Simulation summary

r²SCAN ΔSCF on r²SCAN+rVV10 geometries gives a surface Ru atom (bonded to 2 H, 6 Al and 4 Ru, and to B of the adsorbate; 0.3 Å above the adsorbate-free surface's top heavy atom) beside intact adsorbed B2H6 on bare RuAl (110) substrate (adsorption density 1.00 nm⁻²) (remark: its lab check passed, but had no case like this; at best metastable, as a reacted form is lower) a Ru 3d5/2 relative binding energy (substrate line set to zero) of 0.46 eV, a Ru 3d5/2 BE shift from the substrate line (initial-state part only) of 0.60 eV and a final-state relaxation term in BE(Ru 3d5/2) − BE(substrate Ru 3d5/2) of -0.14 eV.